Simulation summary

Q: What does r²SCAN give for the (102) surface of Er2Cu3Si (Pmm2) (remark: on the CuSi side of (102), next to Cu and Er)?
A: The DFT-r2SCAN energy of side-by-side CO2 dissociation products is -2.93 eV.

Task: estimate the r²SCAN result for DyNiSn (Pnma).
Answer: ρ_calc 9.37 g/cm3, energy relative to competing phases -43 meV per atom and density of states at the Fermi level 0.53 per eV per atom

Task: estimate the r2SCAN+rVV10 result for CaPt2Zn2 (I4/mmm).
Answer: shear modulus of elasticity 39 GPa and elastic modulus (E) 105 GPa

Task: estimate the DFT-LDA result for a neutral calcium-site vacancy in Ca2Pd2Si (Fdd2) (under calcium-rich conditions).
Answer: formation energy E_f 2.31 eV

Q: What does r2SCAN+rVV10 give for Y2Zr3Ge4 (Pnma)?
A: The shear modulus of elasticity is 66 GPa and the elastic modulus (E) is 165 GPa.

Q: What does r²SCAN give for AcAlO3 (Pm-3m)?
A: The magnetic moment per atom is 0.00 Bohr magnetons per atom.

Q: What does r²SCAN give for the (331) surface of Cr4Al13Si4 (F-43m)?
A: The surface energy σ is 1.54 J/m^2.

Task: estimate the r²SCAN result for HfTaN (P4/nmm) (treated as non-magnetic).
Answer: volume per atom 14.1 Å³ per atom

Task: estimate the r2SCAN+rVV10, against HSE06's band edges result for a nitrogen substitutional on oxygen in pyrophyllite dehydroxylate (Al2Si4O11).
Answer: donor energy level below the bottom of the conduction band 5.68 eV, acceptor level above the VBM 2.34 eV and trap depth of the deepest defect level, relative to the nearest band edge 2.34 eV

Q: What does r2SCAN+rVV10 give for Li2Si (R-3m)?
A: The formation enthalpy is -0.23 eV per atom.

Task: estimate the r2SCAN+rVV10 result for a neutral Bi vacancy in BiScSe3 (P21/m).
Answer: vacancy-induced change in total magnetic moment 0.00 μ_B

Task: estimate the HSE result for Mg2GaCr3S8 (R-3m).
Answer: calculated lowest direct bandgap 2.38 eV

Q: What does r²SCAN give for the (20-21) surface of Hf2PdAl3 (P63/mmc)?
A: The surface energy σ is 1.86 J/m^2.

Task: estimate the r2SCAN+rVV10 result for HfTe4 (P21/m).
Answer: formation enthalpy -0.57 eV per atom

Task: estimate the r²SCAN result for Sn6SiO8 (P63mc).
Answer: surface oxygen vacancy formation energy 4.06 eV

Task: estimate the r²SCAN result for NiAu3 (P4/mmm).
Answer: shear modulus of elasticity 33 GPa and elastic modulus (E) 93 GPa

Q: What does r2SCAN+rVV10 give for RuSb7As24Te48 (Cm)?
A: The magnetic moment per atom is 0.00 Bohr magnetons per atom.

Q: What does r²SCAN give for Rb8Ta6O19 (I4/m)?
A: The volume per atom is 19.4 Å³ per atom.

Task: estimate the r²SCAN result for Cu2HgIn2S5 (C2221).
Answer: volume per atom 22.1 Å³ per atom

Task: estimate the r²SCAN result for Er2Ni5B4 (C2/m).
Answer: shear modulus of elasticity 83 GPa and elastic modulus (E) 214 GPa

Q: What does r2SCAN, for its lowest face give for MgOsO4 (Cmmm)?
A: The specific surface energy is 0.83 J/m^2 and the work function Φ is 5.91 eV.

Task: estimate the r²SCAN result for CoNiAs2 (P-3m1) (species: H2S).
Answer: energy released on H2S uptake 0.75 eV per molecule and relative mass taken up as H2S in the first step 9.3 %

Task: estimate the r2SCAN+rVV10 result for Ba2GeN (Pnma).
Answer: volume per atom 27.5 Å³ per atom

Task: estimate the HSE result for Er2Hf2O7 (Fd-3m) (remark: without spin-orbit coupling).
Answer: min[E_CB2(k) − E_CB1(k)] for k near the CBM (HSE06, up to 5 eV) 2.34 eV